Computed values

compound; symmetry; system; functional; remark; [ρ(B) − ρ(0)]/ρ(0) (orbital, B ⊥ J, mean of three axes, Bλ = 100 T nm) [%]; [ρ(B) − ρ(0)]/ρ(0) (orbital, B ⊥ J, mean of three axes, Bλ = 1000 T nm) [%]; orbital LMR at B × MFP = 100 T nm (mean of three axes) [%]; orbital LMR at B × MFP = 1000 T nm (mean of three axes) [%]
Ca3Ni7B2; R-3m; r2SCAN structure; HSE06 + Boltzmann transport with a constant mean free path; not checked against measurements; 3.5; 87; 2.3; 36
YPd3S4; Pm-3n, no. 223; at the r2SCAN equilibrium geometry; LAK + Boltzmann transport with a constant mean free path; not checked against measurements; 2.7; 67; 1.4; 16
TaIrSi; Pnma, no. 62; r2SCAN-optimized geometry with lattice parameters b < a < c; PBEsol + Boltzmann transport with a constant mean free path; not checked against measurements; 1.9; 67; 0.78; 17
YCI; C2/m, no. 12; r2SCAN-optimized geometry with lattice parameters b < a < c; r²SCAN + Boltzmann transport with a constant mean free path; "not checked against measurements; without dispersion, so weakly bound layers or chains may lie too far apart"; 1.8; 57; 1.2; 25
SrIn2; P63/mmc, no. 194; at the r2SCAN equilibrium geometry; r²SCAN+SOC + Boltzmann transport with a constant mean free path; not checked against measurements; 4.9; 160; 1.2; 12
LaRu3Si2; P6/mmm, no. 191; at the r2SCAN equilibrium geometry; LAK + Boltzmann transport with a constant mean free path; not checked against measurements; 0.90; 38; 0.21; 7.7
ZrAs; Fm-3m, no. 225; at the r2SCAN equilibrium geometry; PBEsol + Boltzmann transport with a constant mean free path; "not checked against measurements; the lattice has imaginary phonons at 295 K in one or more functionals"; 0.46; 13; 0.16; 3.4
MoAl5; P6322, no. 182; at the r2SCAN equilibrium geometry; PBEsol + Boltzmann transport with a constant mean free path; not checked against measurements; 0.68; 21; 0.17; 6.4
LaPd2Al2; P4/nmm, no. 129; at the r2SCAN equilibrium geometry; HSE06 + Boltzmann transport with a constant mean free path; not checked against measurements; 2.8; 71; 1.4; 25
Nb3AsTe3; P63/m; r2SCAN structure; HSE06 + Boltzmann transport with a constant mean free path; not checked against measurements; 3.4; 98; 1.6; 39
PdBe5; F-43m, no. 216; at the r2SCAN equilibrium geometry; r²SCAN + Boltzmann transport with a constant mean free path; not checked against measurements; 0.95; 65; 0.23; 4.6
Ti2Cd; I4/mmm; r2SCAN structure; HSE06 + Boltzmann transport with a constant mean free path; not checked against measurements; 1.9; 59; 0.72; 21